Calculated properties

According to HSE06, Be_Ta in ferroelectric lithium tantalate (remark: this charge state isn't settled) has a nearest-neighbour Be–O distance, charge state 0 of 1.59 Å, a Δr(Be) from the lattice site, q = 0 of 0.84 Å, a nearest-neighbour Be–O distance, charge state -3 of 1.57 Å and a Δr(Be) from the lattice site, q = -3 of 0.86 Å.